Calculated properties

[HSE06 on r2SCAN+rVV10 geometries] perovskite-phase SrTiO3 with Sn occupying 2 of the Ti sites in 8 formula units, one quasi-random cell, stress-free, space group Cmc21 (remark: not checked against measurements; its symmetry isn't settled): calculated bandgap energy = 3.68 eV
[r2SCAN+rVV10] Al0.75Sc0.25N with 16.7% cation-site Y doping in the layered-hexagonal (h-BN-type) phase, layers held planar, film constrained in plane to the (0001) net of the wurtzite phase, equibiaxial strain +3%, alloy modeled by one Al28Sc12Y8N48 SQS (remark: the same calculation in HSE06 missed its lab check): calculated bandgap energy (counting any defect levels) = 1.69 eV
[HSE06 on r2SCAN+rVV10 geometries] antipolar Pbca phase of Hf0.5Zr0.5O2 with Co substituted on 6.25% of the cation sites and 3.12% of the O sites vacant for charge compensation, zero stress, one Hf15Zr15Co2O62 special quasirandom structure (SQS) (remark: not checked against measurements): calculated bandgap energy (counting any defect levels) = 4.35 eV
[HSE06] HfO2 in the tetragonal P42/nmc structure with Pb replacing 9.38% of the cations, charge-balanced by vacancies on 4.69% of the O sites, zero stress, one Hf29Pb3O61 special quasirandom structure (SQS) (remark: not checked against measurements; the tetragonal cell is distorted, and is tetragonal only on average): calculated bandgap energy (counting any defect levels) = 4.38 eV
[PBEsol] anatase TiO2 supercell of 8 formula units with 1 In and 1 Sb substituting for Ti, energetically preferred among sampled configurations, mechanically free, P1 structure (remark: not checked against measurements): calculated bandgap energy = 2.26 eV
[HSE06 on r2SCAN+rVV10 geometries] Mg/Ta co-substituted wurtzite AlN with cation-site fractions of 16.7% Mg and 8.33% Ta, (0001) film with εxx = εyy = -1% in the film plane, one Al36Mg8Ta4N48 SQS supercell, all dipoles reversed together via the layered hexagonal structure: calculated bandgap energy (at the transition state) = 1.47 eV
[PBEsol] perovskite-type KNbO3, (001) epitaxial film at a biaxial misfit strain of -3%, P4mm phase (remark: not checked against measurements): calculated bandgap energy = 1.65 eV
[HSE06] monoclinic (P21/c) ZrO2 with Sc on 6.25% of the cation sites and V on 6.25% of the cation sites, stress-free, one quasi-random Zr28Sc2V2O64 cell (remark: not checked against measurements): calculated bandgap energy (counting any defect levels) = 3.59 eV
[DD-PBE0 on r2SCAN+rVV10 geometries] rutile TiO2 with 2 Ti replaced by Pb and 2 oxygen vacancies in a supercell of 8 formula units, stress-free Cm structure, most stable atomic arrangement found (remark: not checked against measurements; the rutile cell is probably only metastable; the rutile cell is partly reconstructed): calculated bandgap energy = 3.22 eV
[PBEsol] P21/c Hf0.5Zr0.5O2 with 12.5% of the cations replaced by Fe, charge-balanced by O vacancies at 3.12% site concentration, zero stress, one Hf14Zr14Fe4O62 special quasirandom structure (SQS) (remark: not checked against measurements): calculated bandgap energy (counting any defect levels) = 0.73 eV
[PBEsol] ZrO2 in the tetragonal P42/nmc structure with Mg replacing 3.12% of the cations, charge-balanced by vacancies on 1.56% of the O sites, epitaxially strained to the (111) plane of the polar phase at +3% biaxial strain, in its own lowest-energy orientation, single Zr31MgO63 SQS (remark: not checked against measurements; the tetragonal cell is distorted, and is tetragonal only on average): calculated bandgap energy (counting any defect levels) = 3.75 eV
[HSE06 on r2SCAN+rVV10 geometries] zinc blende GaN co-doped with 25% Ca and 25% Zr on the cation sites, zero stress, one Ga24Ca12Zr12N48 special quasirandom structure (SQS) (remark: this method missed its lab check): calculated bandgap energy (counting any defect levels) = 2.29 eV
[r2SCAN] h-BN-like bulk Al0.67Sc0.33N (layers kept flat) with 4.17% cation-site Ca and 4.17% anion-site O substitution, zero stress, one Al30Sc16Ca2N46O2 special quasirandom structure (SQS) (remark: the same calculation in HSE06 missed its lab check): calculated bandgap energy (counting any defect levels) = 1.92 eV
[HSE06 on r2SCAN+rVV10 geometries] Zn/Ti co-doped rocksalt GaN with 8.33% Zn and 8.33% Ti on the cation sites, zero stress, one Ga40Zn4Ti4N48 special quasirandom structure (SQS) (remark: this method missed its lab check): calculated bandgap energy (counting any defect levels) = 2.30 eV
[HSE06 on r2SCAN+rVV10 geometries] two-layer MoSe2/MoSSe heterostack (bottom to top: MoSe2, then S-Mo-Se, on sites AbA BaB), stacking listed bottom to top, anions in uppercase, layers strained to a common in-plane lattice constant (remark: not checked against measurements): calculated bandgap energy = 1.16 eV
[HSE06 on r2SCAN+rVV10 geometries] antipolar orthorhombic HfO2 (Pbca) with 6.25 cat.% La, 6.25 cat.% Gd and charge-compensating oxygen vacancies (3.12% of O sites), zero stress, one Hf28La2Gd2O62 special quasirandom structure (SQS) (remark: not checked against measurements; 4f levels left out): calculated bandgap energy (counting any defect levels) = 5.88 eV
[r2SCAN] Ce-substituted Pca2₁ HfO2, 6.25% of cation sites, (001) film, in-plane biaxial strain 0%, a single quasi-random Hf30Ce2O64 configuration (remark: not checked against measurements): calculated bandgap energy (counting any defect levels) = 2.34 eV
[DD-PBE0 on r2SCAN+rVV10 geometries] rutile-structured TiO2 with Ti-site co-substitution of 1 Ca and 2 Ta per 16-f.u. supercell, energetically preferred among sampled configurations, mechanically free, P1 structure (remark: not checked against measurements; the rutile cell can't hold a distortion that may lower it): calculated bandgap energy = 3.13 eV
[HSE06 on r2SCAN+rVV10 geometries] polar orthorhombic (Pca21) HfO2 with Ca on 3.12% of the cation sites and compensating vacancies on 1.56% of the O sites, (001) film at -3% biaxial strain, one quasi-random Hf31CaO63 cell (remark: not checked against measurements): calculated bandgap energy (counting any defect levels) = 5.22 eV
[DD-PBE0 on r2SCAN+rVV10 geometries] rutile-structured TiO2 with 1 aluminum substituted for titanium and 1 interstitially incorporated hydrogen per 8 formula units, lowest-energy configuration found, (110) film coherently strained to SnO2, space group P1 (remark: not checked against measurements): calculated bandgap energy = 3.84 eV
[HSE06 on r2SCAN+rVV10 geometries] antipolar Pbca phase of Hf0.5Zr0.5O2 with uncompensated oxygen vacancies at 3.12% of the oxygen sites, zero stress, one Hf16Zr16O62 special quasirandom structure (SQS) (remark: not checked against measurements): calculated bandgap energy (counting any defect levels) = 2.43 eV
[HSE06 on r2SCAN+rVV10 geometries] Ti-substituted Pca2₁ Hf0.5Zr0.5O2, 6.25% of cation sites, (111) epitaxial film, 0% biaxial strain, alloy modeled by one Hf15Zr15Ti2O64 SQS, polarization reversal of 32 formula units along the lowest path found without constraints: calculated bandgap energy (at the transition state) = 5.09 eV
[DD-PBE0 on r2SCAN+rVV10 geometries] perovskite-phase SrTiO3 with Hf occupying 1 of the Ti sites in 4 formula units, (111) epilayer with -2% biaxial strain, sp. gr. P1 (remark: not checked against measurements; for one orientation of the dopants): calculated bandgap energy = 3.70 eV
[r2SCAN+rVV10] polar orthorhombic ZrO2 (space group Pca2₁), (011) thin film under -2% biaxial strain (remark: not checked against measurements): calculated bandgap energy = 4.46 eV